RPBE//r2SCAN+rVV10 gives the reaction O-H* + ZrCp(NMe2)3 → O-Zr(NMe2)3* + CpH (first ligand exchange) on (101) face of α-cristobalite (SiO2) bearing 4.9 single silanols (≡Si–OH) per square nanometre (1.63 nm² cell) (remark: not checked against measurements) an E_ads before reaction (negative = bound) of 0.34 eV and a reaction energy ΔE at the best site sampled, with reactants and products at infinite separation of -0.28 eV.
ωB97M-V//r2SCAN+rVV10 predicts that the reaction Ge-H* + SiH2Cl2 → Ge-Cl* + SiH3Cl (ligand's swap with surface hydrogen) on Ge(100) (2×1) surface with two H per dimer, one on each dimer atom (1.28 nm² cell) (remark: not checked against measurements) has a reactant adsorption energy (negative if bound) of -0.37 eV, a reaction energy ΔE, separated reactants → separated products of 0.18 eV, an energy of the adsorbed products relative to the separated reactants, before desorption of -0.15 eV and a desorption energy of the volatile product of 0.33 eV.